r2SCAN meta-GGA run on PtSi53 [F-43m] finished: modulus of rigidity (G) = 56 GPa, elastic modulus = 142 GPa
r2SCAN meta-GGA run on rocksalt strontium monoselenide [Fm-3m] finished: modulus of rigidity (G) = 30 GPa, elastic modulus = 73 GPa
r2SCAN meta-GGA run on TaRhBa2O6 [P4/mmm] finished: modulus of rigidity (G) = 109 GPa, elastic modulus = 271 GPa
r2SCAN meta-GGA run on BeY2BaO5 [I4/mcm] finished: modulus of rigidity (G) = 94 GPa, elastic modulus = 235 GPa
r2SCAN meta-GGA run on nickel disilicide (NiSi2) [Pnnm] finished: modulus of rigidity (G) = 70 GPa, elastic modulus = 181 GPa
r2SCAN meta-GGA run on ZrGa3 [I4/mmm] finished: modulus of rigidity (G) = 82 GPa, elastic modulus = 198 GPa
r2SCAN meta-GGA run on GaLiSi2N4 [I-42m] finished: modulus of rigidity (G) = 128 GPa, elastic modulus = 317 GPa
r2SCAN meta-GGA run on SrLi2O2 [P-3m1] finished: modulus of rigidity (G) = 57 GPa, elastic modulus = 141 GPa